Computed values

Within rev-vdW-DF2, Re_6 cluster on 1L-MoSe$_2$ (unreacted with the surface) (remark: the same calculation in r2SCAN+rVV10 missed its lab check) is found to have a flat-lying to heaped or upright conversion energy of -2.87 eV.

a 4-atom Mg cluster on TiN(111), with a full layer of NH in the places of the next N (unreacted with the surface) was studied in r2SCAN+rVV10 (remark: this method missed its lab check; an idealized termination), where its flat-lying to heaped or upright conversion energy equals 0.48 eV.